Computed values

## OH-terminated α-quartz SiO2(0001) (9.7 geminal silanols/nm²), etch step (*O)SiF3 + HF(g) → *OH + SiF4(g) (HF breaking the last Si-O back bond; once the site has reacted with 1 HF), 1.44 nm² cell
transition-state theory on r²SCAN+rVV10 results
remark: this method missed its lab check on barriers; a higher saddle may lie on the way
log10 of the rate of crossing the barrier in s⁻¹ (from the gas at 1 Torr, per free site, 25 °C): -12.9
log10 of the rate of crossing the barrier in s⁻¹ (from the gas at 1 Torr, per free site, 250 °C): -6.8
log10 of the rate of crossing the barrier in s⁻¹ (from the gas at 1 Torr, per free site, 600 °C): -3.4
log10 of the rate constant of crossing the barrier in s⁻¹ (from the adsorbed state, 25 °C): -11.5
log10 of the rate constant of crossing the barrier in s⁻¹ (from the adsorbed state, 250 °C): -1.6
log10 of the rate constant of crossing the barrier in s⁻¹ (from the adsorbed state, 600 °C): 3.7

## α-AlF3 (01-12) surface with one additional AlF3 unit on it, ligand transfer F* + SiBr4 → Br* + SiFBr3, which hands Br to the added Al atom (originally bonded to 5 F), 1.92 nm² cell
transition-state theory on RPBE//r²SCAN+rVV10 results
remark: r2SCAN+rVV10 missed its lab check on barriers; a higher saddle may lie on the way; a lower path may exist; the barrier may be largely the molecule's release from another site
log10 of the rate of crossing the barrier in s⁻¹ (from the gas at 1 Torr, per free site, 150 °C): -15.7
log10 of the rate of crossing the barrier in s⁻¹ (from the gas at 1 Torr, per free site, 250 °C): -12.5
log10 of the rate of crossing the barrier in s⁻¹ (from the gas at 1 Torr, per free site, 350 °C): -10.3

## Ge(100)-(2×1) with SH-Ge-Ge-H dimers, all oriented the same way along the row, reaction S-H* + MoO2Cl2 → S-MoO2Cl* + HCl (first ligand exchange), 1.28 nm² cell
transition-state theory on rev-vdW-DF2//r²SCAN+rVV10 results
remark: r2SCAN+rVV10 missed its lab check on barriers
log10 of the rate of crossing the barrier in s⁻¹ (from the gas at 1 Torr, per free site, 100 °C): -1.8
log10 of the rate of crossing the barrier in s⁻¹ (from the gas at 1 Torr, per free site, 200 °C): -1.5
log10 of the rate of crossing the barrier in s⁻¹ (from the gas at 1 Torr, per free site, 300 °C): -1.3
log10 of the rate of crossing the barrier in s⁻¹ (from the gas at 1 Torr, per free site, 400 °C): -1.1
log10 of the rate constant of crossing the barrier in s⁻¹ (from the adsorbed state, 100 °C): 4.8
log10 of the rate constant of crossing the barrier in s⁻¹ (from the adsorbed state, 200 °C): 6.4

## hydrogen-terminated Si(110) surface, reaction GaCH3(g) + H* → GaH(CH3)* (insertion in a surface bond) at a surface Si atom, 1.25 nm² cell
transition-state theory on rev-vdW-DF2//r²SCAN+rVV10 results
remark: not checked against measurements
log10 of the rate of crossing the barrier in s⁻¹ (from the gas at 1 Torr, per free site, 400 °C): -0.1
log10 of the rate of crossing the barrier in s⁻¹ (from the gas at 1 Torr, per free site, 600 °C): 0.5
log10 of the rate of crossing the barrier in s⁻¹ (from the gas at 1 Torr, per free site, 800 °C): 0.9
log10 of the rate of crossing the barrier in s⁻¹ (from the gas at 1 Torr, per free site, 1000 °C): 1.2
log10 of the rate constant of crossing the barrier in s⁻¹ (from the adsorbed state, 400 °C): 7.8
log10 of the rate constant of crossing the barrier in s⁻¹ (from the adsorbed state, 600 °C): 8.8

## bare (2×1) surface of three epitaxial Ge layers on Si(001), reaction SiHCl3(g) → SiHCl2* + Cl* (dissociative adsorption; the two halves go to the two atoms of one dimer) at whichever two nearby dimer atoms give the lowest path (bare Ge and bare Ge), 2.36 nm² cell
transition-state theory on r²SCAN+rVV10 results
remark: this method missed its lab check on barriers
log10 of the rate of crossing the barrier in s⁻¹ (from the gas at 1 Torr, per free site, 400 °C): 0.2
log10 of the rate of crossing the barrier in s⁻¹ (from the gas at 1 Torr, per free site, 600 °C): 0.4
log10 of the rate of crossing the barrier in s⁻¹ (from the gas at 1 Torr, per free site, 800 °C): 0.6
log10 of the rate of crossing the barrier in s⁻¹ (from the gas at 1 Torr, per free site, 1000 °C): 0.8
log10 of the rate constant of crossing the barrier in s⁻¹ (from the adsorbed state, 400 °C): 8.6
log10 of the rate constant of crossing the barrier in s⁻¹ (from the adsorbed state, 600 °C): 9.3

## otherwise clean GaN(11-20) surface, reaction H2(g) + C2H5* → H* + C2H6(g) (exchange with a surface group; the molecule's H atom bonds to the surface group's C atom, and the rest of the molecule stays on the surface) at a surface Ga atom, a neighbouring N bears H, 1.14 nm² cell
transition-state theory on r²SCAN+rVV10 results
remark: not checked against measurements
log10 of the rate of crossing the barrier in s⁻¹ (from the gas at 1 Torr, per free site, 700 °C): -3.8
log10 of the rate of crossing the barrier in s⁻¹ (from the gas at 1 Torr, per free site, 900 °C): -2.5
log10 of the rate of crossing the barrier in s⁻¹ (from the gas at 1 Torr, per free site, 1100 °C): -1.5

## 4H-SiC(000-1), otherwise H-terminated, reaction C2H2(g) → C2H2* (addition to dangling bonds; one C atom bonds to each site) at two neighbouring top atoms (bare C and bare C), 0.98 nm² cell
transition-state theory on rev-vdW-DF2//r²SCAN+rVV10 results
remark: r2SCAN+rVV10 missed its lab check on barriers; a spin crossing wasn't calculated; its electronic state is in doubt
log10 of the rate of crossing the barrier in s⁻¹ (from the gas at 1 Torr, per free site, 1100 °C): 4.1
log10 of the rate of crossing the barrier in s⁻¹ (from the gas at 1 Torr, per free site, 1350 °C): 4.1
log10 of the rate of crossing the barrier in s⁻¹ (from the gas at 1 Torr, per free site, 1600 °C): 4.2

## HfF4(100) slab, ligand transfer F* + GeCl4 → Cl* + GeFCl3, which hands Cl to a top Hf atom (originally bonded to 6 F), 1.52 nm² cell
transition-state theory on RPBE//r²SCAN+rVV10 results
remark: r2SCAN+rVV10 missed its lab check on barriers; the products lie above the transition state
log10 of the rate of crossing the barrier in s⁻¹ (from the gas at 1 Torr, per free site, 150 °C): -16.0
log10 of the rate of crossing the barrier in s⁻¹ (from the gas at 1 Torr, per free site, 250 °C): -12.9
log10 of the rate of crossing the barrier in s⁻¹ (from the gas at 1 Torr, per free site, 350 °C): -10.8

## fluorinated α-Al2O3 (0001) surface with an F coverage of 10.2 nm⁻², ligand transfer F* + SiHCl(CH3)2 → Cl* + SiHF(CH3)2, which hands Cl to a top Al atom (originally bonded to 2 O and 2 F), 1.37 nm² cell
transition-state theory on rev-vdW-DF2//r²SCAN+rVV10 results
remark: r2SCAN+rVV10 missed its lab check on barriers; the starting site has a lower form
log10 of the rate of crossing the barrier in s⁻¹ (from the gas at 1 Torr, per free site, 150 °C): 1.6
log10 of the rate of crossing the barrier in s⁻¹ (from the gas at 1 Torr, per free site, 250 °C): 1.4
log10 of the rate of crossing the barrier in s⁻¹ (from the gas at 1 Torr, per free site, 350 °C): 1.3
log10 of the rate constant of crossing the barrier in s⁻¹ (from the adsorbed state, 150 °C): 6.9
log10 of the rate constant of crossing the barrier in s⁻¹ (from the adsorbed state, 250 °C): 7.9
log10 of the rate constant of crossing the barrier in s⁻¹ (from the adsorbed state, 350 °C): 8.6

## amorphous InGaZnO4 with 6.9 OH per nm², reaction O-TaCl4* + H2O → O-TaCl3(OH)* + HCl (co-reactant's ligand exchange; following O-H* + TaCl5 → O-TaCl4* + HCl; the grafted Ta is bonded to one O and one OH of the surface), 1.16 nm² cell
transition-state theory on rev-vdW-DF2//r²SCAN+rVV10 results
remark: r2SCAN+rVV10 missed its lab check on barriers; a higher saddle may lie on the way; one patch of a glass that a learned potential made
log10 of the rate of crossing the barrier in s⁻¹ (from the gas at 1 Torr, per free site, 200 °C): 0.0
log10 of the rate of crossing the barrier in s⁻¹ (from the gas at 1 Torr, per free site, 300 °C): 0.4
log10 of the rate of crossing the barrier in s⁻¹ (from the gas at 1 Torr, per free site, 400 °C): 0.8

## bare Rh(111), etch step SF6(g) → 3 F (each on 1 Rh) + SF3 (near the surface, with no covalent bond to it), where the SF3 is held as a cation (SF6 breaking its S-F bond), 0.99 nm² cell
transition-state theory on rev-vdW-DF2//r²SCAN+rVV10 results
remark: not checked against measurements; its electronic state is in doubt; r2SCAN+rVV10's magnetism here may be an artefact
log10 of the rate of crossing the barrier in s⁻¹ (from the gas at 1 Torr, per free site, 25 °C): 3.1
log10 of the rate of crossing the barrier in s⁻¹ (from the gas at 1 Torr, per free site, 250 °C): 3.6
log10 of the rate of crossing the barrier in s⁻¹ (from the gas at 1 Torr, per free site, 600 °C): 4.2
log10 of the rate constant of crossing the barrier in s⁻¹ (from the adsorbed state, 25 °C): 10.7

## Si3N4(0001) (β phase) covered by NH2 at 6.0 per nm² and NH at 6.0 per nm², etch step (*N)2(*NH)Si(NH2) + HI(g) → (*N)2(*NH)SiI + NH3(g) (HI replacing NH2), 1.50 nm² cell
transition-state theory on HSE06-D3(BJ)//r²SCAN+rVV10 results
remark: r2SCAN+rVV10 missed its lab check on barriers; a higher saddle may lie on the way; the saddle covers only a later part of the step; the saddle may be that of another motion
log10 of the rate of crossing the barrier in s⁻¹ (from the gas at 1 Torr, per free site, 25 °C): -10.9
log10 of the rate of crossing the barrier in s⁻¹ (from the gas at 1 Torr, per free site, 250 °C): -4.9
log10 of the rate of crossing the barrier in s⁻¹ (from the gas at 1 Torr, per free site, 600 °C): -1.6
log10 of the rate constant of crossing the barrier in s⁻¹ (from the start of the path, 25 °C): -20.7
log10 of the rate constant of crossing the barrier in s⁻¹ (from the start of the path, 250 °C): -5.9
log10 of the rate constant of crossing the barrier in s⁻¹ (from the start of the path, 600 °C): 2.1

## a-AlOF, ligand transfer F* + SiHCl(CH3)2 → Cl* + SiHF(CH3)2, which hands Cl to a top Al atom (originally bonded to 4 F and 2 O), 1.39 nm² cell
transition-state theory on rev-vdW-DF2//r²SCAN+rVV10 results
remark: r2SCAN+rVV10 missed its lab check on barriers; one site of one small amorphous model; the starting site has a lower form
log10 of the rate of crossing the barrier in s⁻¹ (from the gas at 1 Torr, per free site, 150 °C): -5.8
log10 of the rate of crossing the barrier in s⁻¹ (from the gas at 1 Torr, per free site, 250 °C): -4.6
log10 of the rate of crossing the barrier in s⁻¹ (from the gas at 1 Torr, per free site, 350 °C): -3.7
log10 of the rate constant of crossing the barrier in s⁻¹ (from the adsorbed state, 150 °C): -1.3
log10 of the rate constant of crossing the barrier in s⁻¹ (from the adsorbed state, 250 °C): 1.3
log10 of the rate constant of crossing the barrier in s⁻¹ (from the adsorbed state, 350 °C): 3.1